Computed values

rev-vdW-DF2 gives a 5-layer stack of WS2 in AbA BcB CaC AcA CbC stacking (sites lettered from the bottom, anions in capitals) (remark: not checked against measurements) a change in average atomic-site electrostatic potential from layer 1 to layer 2 (numbered from the bottom up) of -52.3 mV, a change in average atomic-site electrostatic potential from layer 2 to layer 3 (numbered from the bottom up) of -61.2 mV, a change in average atomic-site electrostatic potential from layer 3 to layer 4 (numbered from the bottom up) of -0.7 mV and a change in average atomic-site electrostatic potential from layer 4 to layer 5 (numbered from the bottom up) of -68.3 mV.
HSE06 on r2SCAN+rVV10 geometries predicts that a 5-layer-thick WSe2 film stacked AbA-BaB-AcA-CbC-BcB (sites lettered from the bottom, anions in capitals) (remark: not checked against measurements) has a change in average atomic-site electrostatic potential from layer 1 to layer 2 (numbered from the bottom up) of 7.2 mV, a change in average atomic-site electrostatic potential from layer 2 to layer 3 (numbered from the bottom up) of -44.9 mV, a change in average atomic-site electrostatic potential from layer 3 to layer 4 (numbered from the bottom up) of -45.3 mV and a change in average atomic-site electrostatic potential from layer 4 to layer 5 (numbered from the bottom up) of -8.1 mV.